First-principles data

## O diffusion along the Σ11 (113)[1-10] symmetric tilt grain boundary in fcc Cu
RPBE results
remark: the same calculation in r2SCAN missed its lab check
segregation energy referenced to the solute's lowest-energy site in bulk Cu (negative values favor segregation): -0.57 eV